Computed values

Rb2PdH6 (Fm-3m), +0.8% uniaxial strain along [110]; r²SCAN; strain energy Es: 0.066 meV/atom; uniaxial normal stress (compression negative): 0.152 GPa
AlB₂P₃ (P3m1), on the lattice of AlB2As3; HSE06; computed bandgap: 1.45 eV
La3Y2Si2O12 (C2/m); WC; DOS within ~0.4 eV of EF: 0.535 states/eV per atom
Pb₂In₂STe₄ (R3m); LDA; DOS within ~0.2 eV of EF: 0.264 states/eV per atom